* TlIn3I3Br [Pm]: r2SCAN+rVV10 hole mass in the heaviest direction 1.36 mₑ, holes' distance to the next band at their edge 0.67 eV, electrons' least distance to the next band, among the states near their edge 0.86 eV, holes' least distance to the next band, among the states near their edge 0.49 eV
* BaSbO2Cl [Cmcm]: DFT (r2SCAN) hole mass in the heaviest direction 22.25 mₑ, holes' distance to the next band at their edge 1.26 eV, electrons' least distance to the next band, among the states near their edge 0.90 eV, holes' least distance to the next band, among the states near their edge 1.19 eV, distance from the electrons' edge to the other spin's 0.00 eV, distance from the holes' edge to the other spin's 0.00 eV
* KTe2O6 [C2/m]: DFT (r2SCAN) hole mass in the heaviest direction 11.95 mₑ, holes' distance to the next band at their edge 0.15 eV, electrons' least distance to the next band, among the states near their edge 0.69 eV, holes' least distance to the next band, among the states near their edge 0.01 eV, distance from the electrons' edge to the other spin's 0.00 eV, distance from the holes' edge to the other spin's 0.00 eV
* β-bismuth monoiodide: r2SCAN+rVV10 hole mass in the heaviest direction 10.5 mₑ, holes' distance to the next band at their edge 0.50 eV, electrons' least distance to the next band, among the states near their edge 0.33 eV, holes' least distance to the next band, among the states near their edge 0.31 eV, mean mass of the heavier carrier 0.78 mₑ